Calculated properties

AB-type thermal ALD process for Ir on Ir(211) (A = Ir(butadiene)Cp, B = NH3), doses: 10 Pa for 2 s then 100 Pa for 10 s, with 5 s purges | a mean-field microkinetic model on rev-vdW-DF2 (worse than guessing on published processes) (remark: this model missed its lab check; every site acts as a step edge in the model; the precursor already loosens a ligand as it lands; the model has no sink for the precursor's carbon, so any that stays limits growth; by-products leave only because the model's crowding weakens their binding; self-limited growth) | net Ir deposition per ALD cycle at 400 °C 6.2 atoms/nm²